Simulation summary

crystal, space group, functional, conduction-band effective mass along b [m_0], conduction-band effective mass at 4° from [101] [m_0], conduction-band effective mass along the [10−1] axis [m_0]
monoclinic LiWMoO3(PO4)2, Cm, r²SCAN+U, 3.0, 12, 18